First-principles data

Task: estimate the vdW-DF2 result for RuCu$_3$ (space group Cmmm).
Answer: volume 13.8 Å³/atom

Task: estimate the r2SCAN+D3(BJ) result for ZrAuBr$_6$ (space group P$\bar{1}$).
Answer: volume 29.6 Å³/atom

Q: What does PBEsol give for CN (space group Pnnm) ((010) biaxial strain, ε = -3%)?
A: The volume is 5.9 Å³/atom.

Q: What does r2SCAN give for InAl3N2As2 (space group P3m1) (-1% biaxial strain in the (11-20) plane)?
A: The volume is 17.3 Å³/atom.